Simulation summary

Crystal; System; Method; Remark; Result
Pd(100) [Fm-3m] on top of TiPtGe(100) [F-43m]; -; r²SCAN+rVV10; -; "shortest distance across 2.50 Å; interface dipole 0.73 eV"
AlGaN (56.25% Al)/AlGaN (18.75% Al) heterostructure on GaN(0001); -; HSE06 with spin–orbit coupling; this method failed a lab check: barrier for holes; hole barrier from the first layer into the second -0.205 eV
Mo3Ga/GaN(10-10); -; r²SCAN; -; interface energy 2.09 J/m²
NbC(100) [Fm-3m] on top of CuGaSe2(110) [I-42d]; -; r²SCAN+rVV10; this method failed a lab check: work of separation; work of separation 0.75 J/m²
Ti2AlC(0001) [P63/mmc] on top of HfO2(111) [Fm-3m]; -; r²SCAN+rVV10 with HSE06 band edges; this method failed a lab check: a barrier's change between two metals on one substrate; "electron barrier 1.14 eV; hole barrier 4.30 eV"
Nb5Te4(100) [I4/m] on top of Sr3SiO(100) [Pnma]; -; r²SCAN+rVV10 with HSE06 band edges; this method failed a lab check: a barrier's change between two metals on one substrate; "electron barrier 0.75 eV; hole barrier -0.06 eV"
Ga7Te10(01-12) [R32] deposited on CdSe(110) [F-43m]; -; r²SCAN+rVV10 with HSE06 band edges; -; "valence offset (film less substrate) 0.76 eV; conduction offset (film less substrate) 0.86 eV"
TiAl3(112) [I4/mmm] on top of MgB7(011) [Imma]; -; r²SCAN+rVV10 with HSE06 band edges; this method failed a lab check: a barrier's change between two metals on one substrate; "electron barrier 1.12 eV; hole barrier 1.03 eV"
rhombohedral trifluoride-structured AlF3(11−20)–Zr(0001) interface; -; r²SCAN+rVV10; the interface didn't stay intact; spacing 1.31 Å
SnS2(0001) [P-3m1] on top of Lu2Si2O7(010) [C2/m]; -; r²SCAN+rVV10; -; "work of separation 0.43 J/m²; shortest distance across 2.80 Å; interface dipole 0.10 eV"
C2/m NbSb2(20-1) on Pbca ZnAs(001); -; r²SCAN+rVV10; this method failed a lab check: work of separation; work of separation 0.90 J/m²
Ta on AlAs(110); -; r²SCAN with HSE06 band edges; "this method failed a lab check: a barrier's change between two contacts on one III–V crystal; this method failed a lab check: a barrier's change between two nitrides or other such compounds on Si or Ge"; "electron barrier 0.83 eV; hole barrier 1.17 eV"
AlSb/CdS0.625Te0.375 on GaSb(110); -; HSE06 with spin–orbit coupling; this method failed a lab check: barrier for electrons; electron barrier from the first layer into the second -1.109 eV
Ga(010) on MgF2(100) (rutile structure); -; r²SCAN+rVV10 with HSE06 band edges; -; electron barrier 3.03 eV
Pm-3m NiAl(110) on I4/mcm Ta2Ni(101); -; r²SCAN+rVV10; -; "work of separation 4.09 J/m²; shortest distance across 2.42 Å; contact potential 0.49 eV"
Tc(10-10) [P63/mmc] on top of Al2O3(100) [C2/m]; -; r²SCAN+rVV10 with HSE06 band edges; this method failed a lab check: a barrier's change between two metals on one substrate; "electron barrier 2.39 eV; hole barrier 4.24 eV"
HfO2(001) [Pbca] deposited on AlF3(01-12) [R-3c]; -; r²SCAN+rVV10 with HSE06 band edges; -; "valence offset (film less substrate) 3.02 eV; conduction offset (film less substrate) -1.71 eV"
Na_i at the Si0.5Ge0.5/Si(111) heterointerface; 1.95·10¹⁴ at./cm²; HSE; the alloy is an ordered stand-in; "energy relative to the main interface site (as an interstitial, in the interior of Si) 0.23 eV; energy relative to the main interface site (as an interstitial, in the interface) 0.00 eV; energy relative to the main interface site (as an interstitial, in the interior of Si0.5Ge0.5) 0.02 eV"
rutile-structured MgF2(101)–CoAl(110) interface; -; r²SCAN+rVV10; -; spacing 2.11 Å
TiO2-terminated cubic perovskite-structured BaTiO3(001)–Au(111) interface; -; r²SCAN+rVV10; this method failed a lab check: a work of adhesion's change between two substrates; "work of separation 0.82 J/m²; work of adhesion (at most twice the metal's surface energy) 0.82 J/m²; contact angle 109 degrees"
TiOs on 6H-SiC(000-1); -; r²SCAN; -; interface energy 3.04 J/m²
Y2C3(110) [I-43d] on top of PbTiO3(100) [P4mm]; -; r²SCAN+rVV10 with HSE06 band edges; this method failed a lab check: a barrier's change between two metals on one substrate; "electron barrier 0.20 eV; hole barrier 2.65 eV"
ErAs/AlN(10-10); -; r²SCAN; -; interface energy 2.30 J/m²
F-43m SiGe(110) on P-4m2 InGaP2(112) [zincblende (110)], fit 2; -; HSE; not checked against measurements; "valence offset (film less substrate) 0.59 eV; conduction offset (film less substrate) -0.18 eV"
ErGa2/Si(110); -; r²SCAN with HSE06 band edges; "this method failed its lab check; 4f levels left out"; "electron barrier 0.42 eV; hole barrier 0.70 eV"
bilayer InSiSe3; -; r²SCAN+rVV10; -; "normal stiffness 46.3 GPa/nm; shear stiffness 11.4 GPa/nm; gap between the layers' outermost nuclei 3.262 Å"
I-42d CdSnP2(110) on P-4m2 InGaP2(100) [zincblende (110)]; -; r²SCAN+rVV10 with dielectric-dependent hybrid r²SCAN band edges; not checked against measurements; "valence offset (film less substrate) 0.05 eV; conduction offset (film less substrate) -0.56 eV"
Fm-3m ZrO2(111) on monolayer SnS2; -; r²SCAN+rVV10; "it rests on a soft mode; an idealized interface; this method failed its lab check"; "inverse interface capacitance with relaxed ions 4.6 m²/F; added equivalent oxide thickness with relaxed ions 1.6 Å"
VTc(111) [Pm-3m] on top of GeS(100) [Pnma]; -; r²SCAN+rVV10; this method failed a lab check: work of separation; work of separation 3.12 J/m²
HfSi(110) [Pnma] on top of HoNiSb(110) [F-43m]; -; r²SCAN+rVV10; -; "shortest distance across 2.19 Å; interface dipole 0.32 eV"
InGaP2(001) [P-4m2] [zincblende (100)] on top of BaNb2O6(021) [C2221]; -; r²SCAN+rVV10; -; "work of separation 0.63 J/m²; shortest distance across 1.91 Å; interface dipole 2.01 eV"
VRh3(100) [Pm-3m] on top of VFeSb(100) [F-43m]; -; r²SCAN+rVV10; -; "shortest distance across 2.38 Å; interface dipole 1.26 eV"